Computed values

r²SCAN gives Pt4Si3Ge (Pm) (-3% uniaxial strain along [001]) a maximum first-shell bond length around platinum of 3.023 angstrom and an average lateral strain of 1.082 %.